DFT results

Ca₂Mn₂P₂N (C2/m) by DFT (r2SCAN) → bulk modulus 100 GPa
ordered CdS₀.₂Se₀.₈ (I-4m2) by PET-MAD-S 1.6 (machine-learned potential) → bulk modulus 50 GPa
MgHg2S3 (Cmc21) by PET-OMat-S (machine-learned potential) → bulk modulus 51 GPa
BaSrCa4P4 (C2/m) by DFT (r2SCAN) → bulk modulus 43 GPa
Zr-Ti-Cu compound ZrTiCu (P4/nmm) by MACE-MPA-0 (machine-learned potential) → bulk modulus 102 GPa
VIr5 (Cmmm) by DFT-PBEsol → bulk modulus 363 GPa
Sc₅PBi₃As (Imm2) by PET-OMat-S (machine-learned potential) → bulk modulus 68 GPa
potassium actinium chloride (KAcCl₄) (P4/mmm) by DFT-PBEsol → bulk modulus 28 GPa
AgSi2P3 (Cm) by SevenNet-l3i5 (machine-learned potential) → bulk modulus 70 GPa
Ti-Pd compound Ti₅Pd (P2/m) by DFT (r2SCAN) → bulk modulus 130 GPa
Al3InPAsSb2 (Amm2) by DFT (r2SCAN) → bulk modulus 63 GPa
Fr₂Ag₄Cu₂Te₃S (Cm) by PET-MAD-S 1.6 (machine-learned potential) (remark: doubtful: it relaxed to a cell whose proportions differ from the given one's by over 8%) → bulk modulus 13 GPa